Computed values

Hf3CO4(10-14) surface in R-3m, No. 166 / r2SCAN meta-GGA / surface energy 1.3 J/m²
Y2CdSe4(001) surface in Pnma, No. 62 / r2SCAN+rVV10 (remark: perhaps lowered by a distortion) / surface energy 0.7 J/m²